DFT results

[r2SCAN+rVV10] Zr2InN (0001) (P63/mmc) on a CaTe (100) (Fm-3m) substrate: shortest interfacial contact distance = 2.94 angstrom, interface dipole barrier = 1.84 eV
[r2SCAN+rVV10] P63/mmc Co(0001) on Fm-3m Mg2Sn(111): shortest interfacial contact distance = 2.60 angstrom, interface dipole barrier = 2.28 eV